First-principles data

At the vdW-DF-cx level, antifluorite dilithium selenide (pressurized to 8 GPa) shows an electron effective mass of 0.35 m0.

At the PBEsol level, carborundum (SiC) (space group P-6m2) shows a K$_{0}$ of 200 GPa. In the lab, SiC (phase not stated) shows a bulk modulus of 226 GPa (ceramic, ultrasonic pulse-echo).